Calculated properties

Calculations on CaAg2SiS3Se in P1 with r2SCAN meta-GGA yield a hole conductivity effective mass (directional harmonic mean) of 0.393 mₑ.
Calculations on dimercury difluoride in I4/mmm, tetragonal with HISS yield a computed smallest direct gap of 4.231 eV.
With r2SCAN meta-GGA, we obtain for Na4Ni3Pd3 in Cm (remark: doubtful) a G$_{VRH}$ of 21.34 GPa, a Hill-averaged Young's modulus of 56.53 GPa, a maximum zone-centre vibrational frequency of the computational cell of 290.5 1/cm, an E$_{mix}$ (ref. Na$_{2}$Pd$_{3}$ and Na$_{2}$Ni$_{3}$, both Immm) of -7.255 meV/atom, a Poisson's ratio from the Hill-averaged bulk and shear moduli of 0.325 and a v$_{L}$ (polycrystal) of 3.986 km/s.
Calculations on CsMg$_{4}$P$_{2}$As in P4/mmm, tetragonal with SevenNet-0+D3(BJ) (machine-learned potential) yield a lowest zone-center optical phonon frequency (negative if imaginary) of 39.20 1/cm.
With HISS, we obtain for LiAgO in F-43m, cubic a conduction-band effective mass of 0.25 mₑ.
Calculations on KTlI$_{2}$ in R3m, rhombohedral (uniaxial strain ∥ [11-20]: +3%) with SG4 yield an elastic strain energy of 1.079 meV/atom and an axial stress under uniaxial loading (tensile positive) of 0.272 GPa.
Calculations on Rb$_{4}$AuI$_{2}$Cl in P2/m, monoclinic with mTASK (remark: doubtful) yield a hole conductivity effective mass (directional harmonic mean) of 3.497 mₑ.
With DFT (PBEsol), we obtain for Cd2Hg2ZnTe5 in Imm2 an E$_{form}$ of -0.28 eV/atom.
Calculations on YInH6 in R-3m with rSCAN yield a DOS within ~0.2 eV of E$_{F}$ of 0.113 states/eV per atom.
With SevenNet-l3i5 (machine-learned potential), we obtain for YMoN3 in Cmcm a bulk elastic modulus of 106 GPa.
Calculations on Ga4BP4Sb in R3m (at 3 GPa) with r2SCAN meta-GGA yield a lowest zone-center optical phonon frequency (negative if imaginary) of 40.71 1/cm.
Calculations on Ti2PdNi3Al2 in P-4m2 (+4.5% shear strain between [001] and [100]) with HSEsol+SOC yield a DOS within ~0.2 eV of E$_{F}$ of 0.491 states/eV per atom, an elastic strain energy of 4.577 meV/atom and a shearing stress (τ) of 3.404 GPa.